DFT results

When Mo2TaTiGe2 in P4mm is calculated with r²SCAN, the lowest optical phonon at the zone centre (negative if imaginary) is 93.15 cm⁻¹.
We ran HSE12s on CdI2-type VTe2 (-1.5% isotropic strain within the (0001) plane) and found that its net magnetic moment is 0.55 μB/atom.